{"compound": "zinc(II) oxide (ZnO)", "system": "Ir substitutional on Zn, charge +1, spin 1, about Cs symmetry, nucleus: Zn with 4 O at 1.96 to 1.97 Å, 3.43 Å from the atom with the most spin, mean of 2 alike", "method": "DD-PBE0 on HSE06 geometries", "quadrupole coupling constant of ⁶⁷Zn [MHz]": 3.82, "spin-up minus spin-down electron count in the atom's Voronoi cell [electrons]": 0.008}
{"compound": "aluminum nitride (AlN)", "system": "S substitutional on N next to a Zn substitutional on Al, charge +1, spin 1/2, about Cs symmetry, nucleus: Zn with 3 N at 1.91 to 2.14 Å and 1 S at 2.23 Å, part of the defect, 2.14 Å from the atom with the most spin", "method": "DD-PBE0 on HSE06 geometries", "remark": "the sign means little, as η is near 1", "quadrupole coupling constant of ⁶⁷Zn [MHz]": -45.0}